Formula & Symmetry & Case & Theory & Remark & Result \\
\hline
MnS$_2$ & Pnnm, No. 58 & neutral vacancy on the sulfur sublattice, S-rich limit & DFT-r2SCAN & - & E$_{form}$ 0.71 eV \\
SrGeOSe$_2$ & P2$_1$2$_1$2$_1$, No. 19 & (103) face, outermost layer SrO (out of SrO$_2$Se), subsurface Se, Se, OSe (out of SrO$_2$Se) and GeSe & DFT-r2SCAN & - & filled surface-state level above E$_v$ 0.24 eV; unoccupied surface-state position below the conduction band edge 0.38 eV; mean of the two principal surface stresses (tension positive) 0.3 N/m \\
ordered Mg$_{0.8}$Cd$_{0.2}$Te & P3m1, No. 156 & (11-20) face, outermost layer Mg$_4$CdTe$_5$, subsurface Mg$_4$CdTe$_5$, from the bulk band edges & r2SCAN+rVV10 & - & EA 3.63 eV \\
SrCaTeSe & R3m, No. 160 & nitrogen atom occupying a selenium lattice site & r2SCAN+rVV10 with HSE06 band edges & further charges may be stable & trap level E$_t$ − E$_v$ (0/1-) 0.70 eV; trap depth E$_c$ − E$_t$ (0/1-) 1.71 eV \\
6H-SiC & P6$_3$mc, No. 186 & carbon interstitial, defect formation energy minimized over growth conditions & r2SCAN with HSE06 band edges & - & defect formation energy at the valence band maximum (q = +4) 4.19 eV; defect formation energy at the valence band maximum (q = +3) 4.42 eV; defect formation energy at the valence band maximum (q = +1) 4.77 eV; defect formation energy at the valence band maximum (q = -1) 9.15 eV; defect formation energy at the valence band maximum (q = -2) 12.15 eV \\
Y$_2$MoO$_5$ & Pnma, No. 62 & neutral vacancy on the oxygen sublattice, Wyckoff position 4c at (0.0, 0.25, 0.93), O-rich limit & r2SCAN+U & - & total moment difference (final − initial) 2 μB \\
Mg$_3$VO$_4$ & P2/c, No. 13 & (121) face, outermost layer Mg$_3$VO$_4$, subsurface Mg$_3$VO$_4$, from the bulk band edges & r2SCAN+U & - & EA -0.19 eV \\
RbCaBr$_3$ & Pnma, No. 62 & (001) face, outermost layer 2 Br, subsurface Br & r2SCAN+rVV10 & - & vertical relaxation of surface bromine (negative towards the centre of the slab) -0.03 Å \\